{"formula": "CsAuHgS2", "sg": "Cmme, orthorhombic", "xc": "DFT (PBEsol)", "elastic Debye temperature [K]": 92.88}
{"formula": "YFeZn5", "sg": "P4/mmm", "xc": "MACE-MPA-0 (machine-learned potential)", "remark": "not the ground state", "elastic Debye temperature [K]": 282.6}
{"formula": "AuRh7", "sg": "Fm-3m", "xc": "r2SCAN meta-GGA", "elastic Debye temperature [K]": 419.8}
{"formula": "Li2NiIn", "sg": "F-43m, cubic", "case": "lattice fixed to that of Li2PtIn", "xc": "DFT (PBEsol)", "elastic Debye temperature [K]": 299.9}
{"formula": "ordered PbS0.5Te0.5", "sg": "R-3m, rhombohedral", "xc": "SevenNet-l3i5 (machine-learned potential)", "elastic Debye temperature [K]": 176.6}
{"formula": "Sc2RuNi", "sg": "P4/mmm, tetragonal", "xc": "HSE06 hybrid DFT", "elastic Debye temperature [K]": 425.0}
{"formula": "ZrCdAl2", "sg": "P4/mmm, tetragonal", "xc": "HSE06 hybrid DFT", "elastic Debye temperature [K]": 434.6}
{"formula": "TiGe3", "sg": "Cmcm, orthorhombic", "xc": "DFT (PBEsol)", "elastic Debye temperature [K]": 411.9}